Computed values

BaRu₄Sb₁₂ (Im-3, no. 204), osmium substitutional on ruthenium (Os_Ru), 1 of 8 replaced / r²SCAN / DOS within ~0.4 eV of EF 0.649 states/eV per atom
CaPtPdGa₂ (I-4m2, no. 119), aluminum substitutional on gallium (Al_Ga), 1 of 10 replaced / PBEsol / DOS within ~0.4 eV of EF 0.446 states/eV per atom
TiAu4 (C2/m), As substituting for Au, 1 in 24 / PBEsol / DOS within ~0.4 eV of EF 0.583 states/eV per atom
TaZn₂ (P6₃/mmc, no. 194), lithium substitutional on zinc (Li_Zn) (6-fold site), 1 of 24 replaced / r²SCAN+SOC / DOS within ~0.4 eV of EF 0.614 states/eV per atom
TiNbMo₆ (P4/mmm, no. 123), neutral vacant titanium site (Va_Ti), 32-site supercell / HSE06 / DOS within ~0.4 eV of EF 0.589 states/eV per atom
Ba2Ag3HgGa6 (P-6m2) / r²SCAN-L / DOS within ~0.4 eV of EF 0.362 states/eV per atom
Mo₄Al₃ (I4/mmm, no. 139), neutral vacant aluminum site (Va_Al) (next to 4 Al and 10 Mo), 35-site supercell / r²SCAN-L / DOS within ~0.4 eV of EF 0.553 states/eV per atom
Ti5Se4 (I4/m), N substituting for Se, 1 in 12 / PBEsol / DOS within ~0.4 eV of EF 0.736 states/eV per atom
NiCu₂Zn₃ (P-3m1, no. 164), neutral nickel antisite on the zinc site (Ni_Zn) (next to 5 Cu and 3 Ni), 36-site supercell / HSE06 / DOS within ~0.4 eV of EF 0.277 states/eV per atom
MgPtIn₄ (I4/mcm, no. 140), cobalt substitutional on platinum (Co_Pt), 1 of 4 replaced / r²SCAN+rVV10 / DOS within ~0.4 eV of EF 0.444 states/eV per atom
Ag₃Sn (Pm-3m, no. 221), cadmium substitutional on silver (Cd_Ag), 1 of 24 replaced / r²SCAN+rVV10 / DOS within ~0.4 eV of EF 0.287 states/eV per atom
Co6Ni7Cu (P3m1), Zn substituting for Co (site 1 of 6), 16.7% Zn / OFR2 / DOS within ~0.4 eV of EF 1.007 states/eV per atom / spin polarization around the Fermi energy -57.28 % / cell spin magnetic moment 12.18 μB / maximum spin magnetic moment on a single atom 1.791 μB
Ir₄AlIn₂Sn₃ (P2/m, no. 10) / OFR2 / DOS within ~0.4 eV of EF 0.352 states/eV per atom
Sc4Ru2NiGa (R-3m), Al substituting for Ga, 1 in 4 / PBEsol / DOS within ~0.4 eV of EF 0.544 states/eV per atom
Ni₆Cu₇Al (Amm2, no. 38), zinc substitutional on nickel (Zn_Ni) (site 1 of 6), 16.7% Zn doping / r²SCAN / DOS within ~0.4 eV of EF 0.697 states/eV per atom / spin polarization around the Fermi energy -40.12 % / cell spin magnetic moment 1.871 μB / maximum spin magnetic moment on a single atom 0.550 μB
Ba₂VO₄ (I4/mmm, no. 139) / PBEsol / DOS within ~0.4 eV of EF 0.351 states/eV per atom / spin polarization around the Fermi energy 69.25 % / maximum spin magnetic moment on a single atom 0.604 μB